First-principles data

Ca2PbBr6 [C2/m], sheet, 1 layer by r2SCAN+D3(BJ) -> theoretical band gap 4.1 eV
(100) SnGe4Si surface [I-4m2], 4.1 Å thick hydrogen-passivated film by r²SCAN -> surface energy referenced to the bulk and molecular H2 0.301 J/m^2
(010) Ni2La3Ge2 surface [Immm], t_film = 8.6 Å by N12 -> vacuum work function 2.3 eV
(11-20) TaTi3C2N2 surface [R-3m], t_film = 7.6 Å by rev-vdW-DF2 -> vacuum work function 3.8 eV